Computed values

1. second transition state in the aqueous cleavage of the Si-Br bond of Si(SiH3)3-Br (a cluster model of silicon after a halogen's etch) by water, 6 further explicit waters, in pure water, associative path; at this point: Si-Br breaks and H transfer: ωB97M-V/SMD//B3LYP-D4 Wiberg bond order (WBO) of the silicon–bromine bond to the leaving group 0.21, IAO charge on the central Si atom 0.37 e, IAO charge on the leaving Br -0.72 e